First-principles data

GaPdCoTi (#119), neutral titanium-on-palladium antisite defect (TiPd), 32-atom cell by r2SCAN meta-GGA → mean outward shift of the defect site's first shell of neighbours 0.010 Å, largest shift of a host atom 0.059 Å